Computed values

[r²SCAN with semicore states] a-InGaZnO₄ cooled at a rate of 270 × 10¹² K/s, O atom (bonded to 1 In, 1 Ga and 1 Zn at 1.91 to 2.04 Å), non-defective cell, melt-quench realization 3 (remark: such values missed their lab check; a learned potential made the glass): ¹⁷O NMR quadrupolar coupling parameter C_Q = 5.61 MHz